Simulation summary

GaAl₂As₃ (Cm, no. 8), Cm order with 44% unlike pairs by LDA (remark: doubtful: it includes the strain energy of another functional's geometry) => enthalpy of formation -0.41 eV per atom